Computed values

| Formula | Symmetry | Case | Method | Volume [A^3/atom] |
|---|---|---|---|---|
| In4Se3S | P3m1 | +0.75% biaxial strain in the (0001) plane | PBE+D3(BJ) | 28.7 |
| Na4RuIrO6 | C2 | +1.5% uniaxial strain along [100] | PBEsol | 11.2 |